First-principles data

Compound; System; Functional; Remark; Result
monoclinic hafnium oxide; Ti_Hf-O_i, q = +2; r2SCAN; -; "Bader charge of O (one atom 2.9 Å from the defect's centre) -1.27 e; Bader charge of O (mean over 2 atoms 3.1 Å from the defect's centre) -1.27 e; Bader charge of Hf (one atom 3.1 Å from the defect's centre) 2.65 e; Bader charge of Hf (one atom 3.3 Å from the defect's centre) 2.65 e; Bader charge of O (one atom 3.4 Å from the defect's centre) -1.35 e; Bader charge of Hf (one atom 3.5 Å from the defect's centre) 2.65 e"
amorphous Al2O3 with a surface OH density of 7.2 nm⁻²; "surface O atom (bonded to 3 Al; accepting an H bond from O; 2.9 Å below the adsorbate-free surface's top heavy atom) beside intact adsorbed GeCl4, adsorbed at a surface density of 0.90 × 10¹⁴ per cm²"; r2SCAN on r2SCAN+rVV10 geometries; "one small patch, and a learned potential made the glass; the surface is metastable, as it has a lower form; a bond of the surface opens"; "Bader charge of O (ground state) -1.63 e; Bader charge of O (with the core hole, counting its charge) -0.94 e"
amorphous SiO2 with a surface OH density of 4.1 nm⁻²; "surface O atom (bonded to Si, and to Si of the adsorbate; 0.3 Å below the adsorbate-free surface's top heavy atom; one of 2 alike) beside the adsorbed product of the step O-H* + O-Si(nPr)(OMe)2* → (O)2Si(nPr)(OMe)* + MeOH (earlier: Si(nPr)(OMe)3 binds at O-H and loses OMe as MeOH), adsorbed at a surface density of 0.69 × 10¹⁴ per cm²"; r2SCAN on r2SCAN+rVV10 geometries; "one small patch, and a learned potential made the glass; the surface is metastable, as it has a lower form; the product may have lower forms"; "Bader charge of O (ground state) -1.61 e; Bader charge of O (with the core hole, counting its charge) -0.90 e; range of the initial-state O 1s shifts over the like atoms (highest less lowest) 0.22 eV"